DFT results

amorphous InGaZnO4 (cooled at 3 K/ps), O atom (bonded to 1 In and 2 Ga; 2.76 Å from the defect) at an O vacancy holding one H (charge -1; as H on metal; the missing O was bonded to 3 In; nearest metals In at 1.6 Å, In at 2.1 Å, In at 2.2 Å, Ga at 2.9 Å and Ga at 3.5 Å) by r2SCAN (remark: such values missed their lab check; a learned potential made the glass; metals trap two of the electrons, and in HSE06 such forms are almost never as stable as charge +1) → ¹⁷O quadrupolar coupling constant C_Q 4.84 MHz, quadrupolar asymmetry 0.44